DFT results

| Crystal | Space group | System | Method | Remark | Result |
|---|---|---|---|---|---|
| TaRu3IrCo3 | No. 115 | neutral Co vacancy (next to 4 Co, 4 Ir and 4 Ru), 32-atom cell | r²SCAN+rVV10 | - | density of states within about 0.4 eV of the Fermi level 1.086 states/eV per atom |
| Pt4S3Se3Te2 | No. 1 | vanadium atom occupying a Pt lattice site (next to 5 S and 1 Se), 1 in 8 | HSE06+D3(BJ) | - | density of states within about 0.4 eV of the Fermi level 0.166 states/eV per atom; spin polarisation near the Fermi level 0.79 %; net spin moment of the cell 1.995 μB; largest spin moment on one atom 1.899 μB |
| Zr2PtSi2 | P4/mbm | Ir substituting for Pt, 1 in 6 | HSE | - | density of states within about 0.4 eV of the Fermi level 0.315 states/eV per atom |
| NbRh | No. 51 | - | BEEF-vdW | - | density of states within about 0.4 eV of the Fermi level 0.916 states/eV per atom |
| Ba2TiNbO6 | No. 225 | - | MGGAC | doubtful | density of states within about 0.4 eV of the Fermi level 0.213 states/eV per atom |
| HfNi2B2 | No. 139 | neutral B on the Ni site, 25-atom cell | GGA-PBEsol | - | density of states within about 0.4 eV of the Fermi level 0.513 states/eV per atom |
| VMoPd | P4/nmm | - | r²SCAN | - | density of states within about 0.4 eV of the Fermi level 0.908 states/eV per atom |
| Pt9Ag2Au4 | No. 2 | - | GGA-PBEsol | - | density of states within about 0.4 eV of the Fermi level 0.910 states/eV per atom; energy of mixing from Pt3Au2 and Pt3Ag2 in the R-3m structure -9.640 meV/atom |